crystal & functional & remark & transition-state energy relative to the adsorbed reactant [eV] \\
\hline
O elimination from cyclo[CH(O)CHCHCHCHCH]* to give C$_{6}$H$_{6}$* and O* on the (0001) facet of Ru & rev-vdW-DF2 & this method missed its lab check & 0.45 \\